Calculated properties

Formula  Symmetry  Theory  Result  measured
CaNiSi4O10  P2  r2SCAN+U shifted to the HSE06 gap  long-wavelength refractive index 1.62; ion-clamped dielectric constant 2.64; refractive index at 589 nm 1.64; long-wavelength Δn 0.019; birefringence Δn at 589 nm 0.023; ν$_{d}$ 55  -
F1 O3 Tl1 U1  No. 11  r2SCAN shifted to the HSE06 gap+SOC  long-wavelength refractive index 2.08; ion-clamped dielectric constant 4.31; refractive index at 589 nm 2.15; long-wavelength Δn 0.149; birefringence Δn at 589 nm 0.131; ν$_{d}$ 19  -
6R-PbI$_{2}$  -  r2SCAN shifted to the HSE06 gap+SOC  long-wavelength refractive index 2.55; ion-clamped dielectric constant 6.52; refractive index at 589 nm 2.96; long-wavelength Δn 0.086; birefringence Δn at 589 nm 0.259; direct absorption onset at α = 1 μm⁻¹ 2.12 eV  PbI2 (P-3m1): refractive index 2.7, electronic permittivity 6.1 (in the basal plane, infrared reflectivity)
Ac1 Ba1 N4 Tc1  No. 11  r2SCAN shifted to the HSE06 gap  long-wavelength refractive index 2.42; ion-clamped dielectric constant 5.85; refractive index at 589 nm 2.57; long-wavelength Δn 0.102; birefringence Δn at 589 nm 0.120; ν$_{d}$ 11  -
Mo2 O9 Zn3  No. 11  r2SCAN shifted to the HSE06 gap  long-wavelength refractive index 1.94; ion-clamped dielectric constant 3.75; refractive index at 589 nm 1.98; long-wavelength Δn 0.004; birefringence Δn at 589 nm 0.003; ν$_{d}$ 29  -
C18H8F16I2N4  P-1  r2SCAN+rVV10 shifted to the HSE06 gap  long-wavelength refractive index 1.72; ion-clamped dielectric constant 2.95; refractive index at 589 nm 1.77; long-wavelength Δn 0.409; birefringence Δn at 589 nm 0.483; ν$_{d}$ 17  -
HgRh2S4  Fd-3m  r2SCAN shifted to the HSE06 gap  long-wavelength refractive index 3.34; ion-clamped dielectric constant 11.1; refractive index at 589 nm 4.34; direct absorption onset at α = 1 μm⁻¹ 1.98 eV; computed absorption onset relative to the band gap 0.29 eV; direct absorption onset at α = 10 μm⁻¹ 2.20 eV  -
CaGd2Po4  P2/m  r2SCAN+rVV10 shifted to the HSE06 gap  long-wavelength refractive index 3.00; ion-clamped dielectric constant 8.98; refractive index at 589 nm 4.11; long-wavelength Δn 0.201; birefringence Δn at 589 nm 0.991; direct absorption onset at α = 1 μm⁻¹ 1.76 eV  -